DFT results

[PET-MAD-S 1.6 (machine-learned potential)] Al2CdZn3P2N8 in P1 (remark: without LO-TO splitting): highest Γ-point phonon frequency = 956 cm-1
[DFT (PBEsol)] LuO3 in Cmcm, -1% biaxial strain in the (001) plane (remark: without LO-TO splitting): highest Γ-point phonon frequency = 1177 cm-1
[EAM (force field)] Pt3Pd5 in R-3m (remark: without LO-TO splitting): highest Γ-point phonon frequency = 229 cm-1
[r2SCAN meta-GGA] LaKS2 in R-3m, uniaxial strain ∥ [1-100]: +1.5% (remark: without LO-TO splitting): highest Γ-point phonon frequency = 241 cm-1
[HISS] NiTaSi in F-43m, biaxially strained by -2% in the (001) plane (remark: without LO-TO splitting): highest Γ-point phonon frequency = 346 cm-1
[rev-vdW-DF2] alpha-FeSi2 (remark: without LO-TO splitting): highest Γ-point phonon frequency = 542 cm-1
[r2SCAN meta-GGA] RuHf3CN3 in Pm-3m, in the Hf3ZrCN3 lattice (remark: without LO-TO splitting): highest Γ-point phonon frequency = 580 cm-1
[SevenNet-0+D3(BJ) (machine-learned potential)] XeBr2 in I4/mmm (remark: doubtful: it relaxed to a cell whose proportions differ from the given one's by over 8%; without LO-TO splitting): highest Γ-point phonon frequency = 351 cm-1
[rVV10] ZrSe3 in P21/m (remark: without LO-TO splitting): highest Γ-point phonon frequency = 273 cm-1; vs expt.: highest zone-centre phonon = 302 cm⁻¹ (298 K, Ag mode, Raman)
[r2SCAN meta-GGA] Al2GeS in I-42d (remark: without LO-TO splitting): highest Γ-point phonon frequency = 400 cm-1
[DFT (PBEsol)] Bi2O2Te in I4/mmm, -0.8% biaxial strain in the (110) plane (remark: without LO-TO splitting): highest Γ-point phonon frequency = 406 cm-1
[DFT (PBEsol)] L12 Pd3Ti, biaxially strained by -1.5% in the (111) plane (remark: without LO-TO splitting): highest Γ-point phonon frequency = 243 cm-1
[r2SCAN meta-GGA] BaB2PbO6 in R-3, biaxially strained by +1% in the (10-10) plane (remark: without LO-TO splitting): highest Γ-point phonon frequency = 1209 cm-1
[DFT (PBEsol)] AlGaN2 in P4/nmm, +1.5% shear deformation between [110] and [001] (remark: without LO-TO splitting): highest Γ-point phonon frequency = 714 cm-1
[DFT (PBEsol)] Al2In3P3Sb2 in R3m, in the In3Al2As3Sb2 lattice (remark: without LO-TO splitting): highest Γ-point phonon frequency = 392 cm-1
[PET-OMat-S (machine-learned potential)] ZrBi2O5 in Cmc21 (remark: without LO-TO splitting): highest Γ-point phonon frequency = 789 cm-1
[r2SCAN meta-GGA] Al4Co6NbTa in I4/mmm, -2.25% (001) biaxial strain, out-of-plane dimension fixed (remark: without LO-TO splitting): highest Γ-point phonon frequency = 449 cm-1
[r2SCAN meta-GGA] Li2InGaS4 in I-4 (remark: without LO-TO splitting): highest Γ-point phonon frequency = 386 cm-1
[EAM (force field)] Au8WTa in Cmmm (remark: without LO-TO splitting): highest Γ-point phonon frequency = 137 cm-1
[DFT (PBEsol)] Ir5Mn in Cmmm (remark: without LO-TO splitting): highest Γ-point phonon frequency = 237 cm-1
[HSE06 hybrid DFT] Na3Hg2In3Te8 in P-4, at 1.5 GPa (remark: without LO-TO splitting): highest Γ-point phonon frequency = 198 cm-1
[DFT (PBEsol)] half-Heusler PtTiGe (remark: without LO-TO splitting): highest Γ-point phonon frequency = 248 cm-1
[DFT (PBEsol)] GaInAsSb in P3m1, -0.75% biaxial strain in the (11-20) plane (remark: without LO-TO splitting): highest Γ-point phonon frequency = 252 cm-1
[r2SCAN+D3(BJ)] Zr3S5Te in P3m1, at 3 GPa (remark: without LO-TO splitting): highest Γ-point phonon frequency = 357 cm-1